Crystal & Symmetry & Case & Functional & Remark & CBM effective mass [m_0] \\
\hline
BCsSe$_3$ & P2$_1$/c, no. 14 & uniaxially strained by -2% along [010] & DFT (PBEsol) & doubtful: the differences between the cells may be largely numerical noise or rounding & 1.02 \\
Mo$_3$S$_5$Se$_3$W & Cm, no. 8 & - & DFT (PBE) & doubtful & 0.56 \\
CSiO4 & P321 & - & DFT (LDA) & - & 1.96 \\
Be3Zn3S4Se2 & Cm & - & DFT (PBE) & - & 0.22 \\
Pb$_2$Se$_6$SnZr & Cm, no. 8 & - & DFT (PBE) & - & 0.59 \\
Sc4AlInN6 & Pm & - & PW91 & doubtful & 0.40 \\
K3HI2 & P4/mmm & - & DFT (LDA) & doubtful & 0.72 \\
HfSe2 & - & sheet & DFT (r2SCAN) & - & 0.37 \\